Simulation summary

formula & case & functional & remark & result \\
\hline
pristine In$_{0.5}$Ga$_{0.5}$As (110) facet & S atom (bonded to H and C, and to Ga of the surface) of intact adsorbed EtSH, adsorbed at an areal density of 0.69/nm² & PBEsol ΔSCF on r2SCAN+rVV10 geometries & its lab check passed, but had no case like this; the alloy is an ordered stand-in & core-level S 2p3/2 binding energy (from the vacuum level of the adsorbate-free surface, calibrated to one measured line) 168.41 eV \\
a-Al$_{2}$O$_{3}$/a-InGaZn$_{4}$O$_{7}$ stack & added S atom (bonded to 2 Zn at 2.24 to 2.26 Å, 1 Al at 2.29 Å and 1 Ga at 2.31 Å; 0.1 Å into the amorphous Al2O3 from the interface) at an O vacancy with added S (charge 0; 0.1 Å into the amorphous Al2O3 from the interface) in a stack & r2SCAN ΔSCF on HSE06 geometries & atoms' shifts narrowly missed their lab check; one small model of the interface; includes a wider rearrangement of the stack & core-level S 2p3/2 binding energy (on a scale that puts the mean O 1s line of the amorphous Al2O3 at 531 eV, calibrated to one measured line of each element) 161.86 eV \\
α-cristobalite SiO2(101) with 4.9 single silanols per nm² & S atom (in Cl3HSW; bonded to H and W) of the adsorbed product of the step O-WCl4* + H2S → O-WCl3(SH)* + HCl (earlier: WCl5 binds at O-H and loses Cl as HCl), coverage 0.61 per nm² & HSE06 ΔSCF on r2SCAN+rVV10 geometries & its lab check passed, but had no case like this; the product may have lower forms & core-level S 2p3/2 binding energy (from the vacuum level of the adsorbate-free surface, calibrated to one measured line) 169.21 eV \\